[DFT-LDA] HfVO4, (001)-oriented film, ~10 Å thick ({110} of the parent tetragonal lattice): magnetic moment = 0.2 μB per atom
[DFT (PBEsol)] Fe5Co4 (space group I4/mmm), (100) surface, 8.4 Å film: magnetic moment = 2.3 μB per atom
[DFT (PBEsol)] MnFe2Al3 (space group P4/mmm): magnetic moment = 0.5 μB per atom
[DFT-LDA] CoNiCu4(010) slab (space group Cm), 3.7 Å slab: magnetic moment = 0.4 μB per atom
[r2SCAN meta-GGA] GdOCl (gadolinium oxide chloride) (space group P4/nmm), (100) face, 5.8 Å slab: magnetic moment = 2.3 μB per atom
[r2SCAN meta-GGA] VCr2Pd (space group Ama2) (remark: doubtful): magnetic moment = 0.6 μB per atom
[HSE06 hybrid DFT] CsYMnBr6(11-20) slab (space group P312), 3.5 Å slab: magnetic moment = 0.6 μB per atom
[HSE06 hybrid DFT] Co3Zn(110) slab (space group P4/mmm), 8.9 Å slab (remark: doubtful: the cells may be in different spin or electronic states, so their differences needn't come from the stated change): magnetic moment = 1.4 μB per atom
[vdW-DF-cx] Tl2MnSiSe4 (space group I-42m), (100) surface, 4.0 Å film (remark: not the ground state): magnetic moment = 0.6 μB per atom
[DFT (PBEsol)] Ti3Te4, (110)-oriented film, t ≈ 7 Å, outermost Te atoms replaced with S: magnetic moment = 0.1 μB per atom
[MS0] Cs2NaMnH6(11-20) slab (space group P-3m1), 12.4 Å slab: magnetic moment = 0.2 μB per atom
[r2SCAN meta-GGA] Ti5MnPt6 (space group Immm): magnetic moment = 0.5 μB per atom